(-111) face of bare monoclinic ZrO2, ordered monolayer of C6H6O (R-OH → RO* + H*, R = phenyl, H* on a surface anion), molecules packed at 4.51 per nm², 2 to a cell | optB88-vdW on rev-vdW-DF2 geometries (remark: this kind of calculation missed its lab check; such changes were mostly too negative) | change in work function on coating (the step in the vacuum level, with no band bending) -0.51 eV
clean aluminum (111) surface, ordered monolayer of the phosphonic acid C11H25O3P (R-PO(OH)2 → RPO3H* + ½ H2, R = undecyl) | r2SCAN+rVV10 on rev-vdW-DF2 geometries (remark: not checked against measurements; a thicker slab binds a little more weakly; a small difference, which magnifies errors) | reaction energy per added molecule (on going from 3.63 to 4.15 per nm², negative if favourable) -3.4 eV | reaction energy per added molecule (on going from 4.15 to 4.84 per nm², negative if favourable) -3.4 eV
surface reaction Mo(C6H6)2* → Mo(cyclo[CCHCHCHCHCH])(C6H6)* + H* on Mo(110) with a preadsorbed CO coverage of 9.1 per nm², cell cross-section 1.75 nm^2 | harmonic transition-state theory on optB88-vdW//rev-vdW-DF2 (remark: the same calculation in rev-vdW-DF2 missed its lab check on clean surfaces' barriers; the program warned about an electronic state; the barrier may be too low, as DFT didn't follow the whole path; DFT didn't follow the whole path; may be too fast, as any rise to the separated fragments isn't counted) | log10 of the forward rate constant in s⁻¹ (200 °C) 6.4 | log10 of the forward rate constant in s⁻¹ (300 °C) 7.5 | log10 of the forward rate constant in s⁻¹ (400 °C) 8.3
GaAl7N8 (gallium aluminum nitride) in Cm, interstitial potassium atom (K(i)), ordered alloy | r²SCAN (remark: this charge state isn't settled) | distance from the K atom to its nearest neighbour, N (charge +1) 2.13 Å | distance from the K atom to its nearest neighbour, N (charge 0) 2.14 Å | distance from the K atom to its nearest neighbour, N (charge -1) 2.15 Å
zinc blende GaP, substitutional sodium on the gallium site (Na(Ga)), q = -2 | r2SCAN + T-matrix (remark: not checked against measurements; the defect's scattering is probably a little low; a charged defect's resonance can depend on the cell's size) | lowest resonant phonon-scattering frequency (sharp or broad, from the scattering phase shifts) 2.2 THz
O at an interstitial site near the interface between (11-20)-oriented 4H-SiC and its SiO2 overlayer, depth 7.4 Å on the 4H-SiC side of interface 2, 1-C/2-Si bonded at q = +2, 4-fold Si bonded at q = -2 | HISS (remark: one site in one model; its depth differs with its charge; the same calculation in HSE06 missed its lab check) | effective correlation energy U (charge -1) -2.18 eV
gaseous MoCp2Me, name: bis(cyclopentadienyl)(methyl)molybdenum | G0W0@ωB97X-D3(BJ)//ωB97X-D3(BJ) (remark: not checked against measurements) | binding energy of occupied level 1 (counted from the highest, with levels of like energy grouped) 5.8 eV | binding energy of occupied level 2 (counted from the highest, with levels of like energy grouped) 6.1 eV | binding energy of occupied level 3 (counted from the highest, with levels of like energy grouped) 6.4 eV | binding energy of occupied level 4 (counted from the highest, with levels of like energy grouped) 8.8 eV | binding energy of occupied level 5 (counted from the highest, with levels of like energy grouped) 9.0 eV | binding energy of occupied level 6 (counted from the highest, with levels of like energy grouped) 9.3 eV
fluorinated (111) surface of cubic bixbyite In2O3 with 3.4 bridging F atoms per nm², surface O atom (bonded to Mo of the adsorbate; 3.0 Å above the adsorbate-free surface's top heavy atom) beside reacted MoF6 (split into F5MoO (with O from the slab, on In) and F (on In)), surface coverage 0.56 nm⁻² | r2SCAN+rVV10 (remark: other products may be lower) | bond length O-Mo (to the adsorbate) 1.66 Å
*Ir(CH2CHCH2)3 → *Ir(CH2CHCH2)2(CH2CHCH) + *H on NH*-precovered Ir(111), 5.6 NH* nm⁻², cell cross-section 1.61 nm^2 | harmonic transition-state theory on optB88-vdW//rev-vdW-DF2 (remark: the same calculation in rev-vdW-DF2 missed its lab check on clean surfaces' barriers; the layer has a lower arrangement that the search missed; the search may have missed a lower arrangement of the layer; may be too fast, as any rise to the separated fragments isn't counted) | log10 of the forward rate constant in s⁻¹ (200 °C) 4.8 | log10 of the forward rate constant in s⁻¹ (300 °C) 6.2 | log10 of the forward rate constant in s⁻¹ (400 °C) 7.2 | log10 of the reaction probability per collision from the gas (300 °C, if the layer doesn't block it) -3.6
gas-phase dissociation InCl2(hmds) → InCl(hmds) + Cl, hmds: bis(trimethylsilyl)amido | B2GP-PLYP-D3(BJ)//ωB97X-D3(BJ) (remark: not checked against measurements) | bond dissociation energy at 0 K 3.84 eV
additional tungsten atom in the amorphous HfAl2O5 matrix, charge q = +4, average of all cells | r²SCAN (remark: not checked against measurements; a learned potential made the glass; a saddle is unconfirmed; a lower path may be missing) | barrier to migrate 10 Å from its lowest site 6.68 eV
gaseous iPr-amd, name: the neutral radical of the N,N'-diisopropylacetamidinato ligand | G0W0@ωB97X-D3(BJ)//ωB97X-D3(BJ) (remark: not checked against measurements) | binding energy of occupied level 7 (counted from the highest, with levels of like energy grouped) 12.1 eV | binding energy of occupied level 8 (counted from the highest, with levels of like energy grouped) 12.4 eV | binding energy of occupied level 9 (counted from the highest, with levels of like energy grouped) 12.6 eV | binding energy of occupied level 10 (counted from the highest, with levels of like energy grouped) 13.0 eV | binding energy of occupied level 11 (counted from the highest, with levels of like energy grouped) 13.6 eV | binding energy of occupied level 12 (counted from the highest, with levels of like energy grouped) 14.0 eV
zinc-blende GaAs in F-43m, Ir on Ga's site, charge +1, 1 unpaired electron, no free-carrier scattering | HSE06 (partly with r2SCAN force constants) + T-matrix and Boltzmann transport (remark: the same calculation in r2SCAN missed its lab check on dopants that give free carriers; the defect's scattering is probably a little low; leaves out scattering by the defect's spin or reorientation; rough, as its electronic state depends on the k-points) | lattice thermal conductivity at 300 K (1e17 defects/cm³) 45.6 W/(m K) | lattice thermal conductivity at 300 K (1e18 defects/cm³) 42.3 W/(m K) | lattice thermal conductivity at 300 K (1e19 defects/cm³) 32.0 W/(m K) | lattice thermal conductivity at 300 K (1e20 defects/cm³) 15.1 W/(m K) | lattice thermal conductivity at 300 K (1e21 defects/cm³) 3.98 W/(m K)
otherwise clean (110)-oriented InSb surface, reaction Cl* + H* → HCl(g) (recombinative desorption) at two top atoms that face each other across a trough (In-Cl and Sb-H), periodic surface cell, 1.80 nm² | r2SCAN+rVV10 | Bader charge of the reacting In atom at the transition state 0.65 e | Bader charge of the reacting Sb atom at the transition state -0.40 e | Bader charge of the reacting H atom at the transition state 0.14 e | Bader charge of the reacting Cl atom at the transition state -0.55 e
monoclinic HfO2 in P21/c, fluorine–indium complex (F(O)–In(Hf)), charge -1, spin 1/2, on the O site with 3 Hf at a mean 2.08 Å, about C1 symmetry, nucleus: F with 2 Hf at 2.09 to 2.18 Å, 1 In at 2.28 Å and 1 O at 2.37 Å, part of the defect, 2.28 Å from the atom with the most spin | PBEsol on HSE06 geometries (remark: this charge is never the stable one) | net spin on the atom (in its Voronoi cell) 0.052 electrons
Si3N4 in P31c, α-Si3N4 structure type, shear on the (0001) plane along [11-20], all other stress components relaxed | r²SCAN (remark: not checked against measurements; the indices depend on the axes' setting, which may be turned 180° about c from the usual one) | engineering shear strain at the peak stress 35 %